Task: estimate the ωB97M-V/SMD//B3LYP-D4 with no outer waters result for [Ta(HCO₃)(OH)₄(H₂O)] dissolved in water (distorted octahedral, singlet, ligand bound by 1 O, protonated at O; ligand, in any protonation state: carbonate).
Answer: Wiberg bond index between Ta and the ligand O atom 0.58, smallest WBI between Ta and coordinated OH⁻ 0.70, highest WBI among the Ta–OH bonds 0.95 and Wiberg bond index between tantalum and the aqua ligand 0.29

Task: estimate the ωB97M-V/SMD//B3LYP-D4 with no outer waters result for [Ta(NO₂)(OH)₄(H₂O)] dissolved in water (distorted octahedral, singlet, ligand bound by 1 O; ligand, in any protonation state: nitrite).
Answer: Wiberg bond index between Ta and the ligand O atom 0.41, smallest WBI between Ta and coordinated OH⁻ 0.90, highest WBI among the Ta–OH bonds 0.98 and Wiberg bond index between tantalum and the aqua ligand 0.29